Zr-Mo compound Zr6Mo in R-3 by r2SCAN meta-GGA → formation energy 0.05 eV per atom
CdHg3MgTe5 (cadmium mercury magnesium telluride) in R3m by HSE06 hybrid DFT (remark: doubtful: it includes the strain energy of another functional's geometry) → formation energy -0.49 eV per atom
cubic VSrO3 by DFT-LDA (remark: doubtful: it includes the strain energy of another functional's geometry) → formation energy -3.18 eV per atom
Ti-W-Ru compound Ti6W5Ru in Immm by SevenNet-l3i5 (machine-learned potential) → formation energy -0.23 eV per atom